| Compound | Symmetry | Functional | Remark | Result |
|---|---|---|---|---|
| Ge2In3La2 | C2/m, no. 12 | r²SCAN | - | computed band gap 0.00 eV |
| dialuminum trisulfide | Cc, no. 9 | r2SCAN shifted to the HSE06 gap | - | refractive index at long wavelengths 2.15; electronic permittivity 4.62; refractive index at 589 nm 2.22; birefringence at long wavelengths 0.003; birefringence at 589 nm 0.006; Abbe number 23 |
| Cr3V | Immm, no. 71 | r²SCAN | metallic, and in good metals electrons carry most of the heat | bulk over shear modulus 1.27; longitudinal sound speed 5.91 km/s; transverse sound speed 3.66 km/s; mean sound speed 4.04 km/s; Debye temperature 513 K; minimum lattice thermal conductivity 1.3 W/(m K) |
| CdCu2Zr | Fm-3m, no. 225 | r²SCAN | - | interband ε2 (3 eV) 9.7; interband ε2 (5 eV) 15 |